Calculated properties

| crystal | system | theory | remark | nuclear quadrupole coupling constant C_Q of ¹⁷O [MHz] |
|---|---|---|---|---|
| amorphous InGaZnO4 | O atom (bonded to 4 In at 2.11 to 2.35 Å), defect-free, quenched sample 8 | HSE06 on r²SCAN geometries | such values missed their lab check; a learned potential made the glass | 2.89 |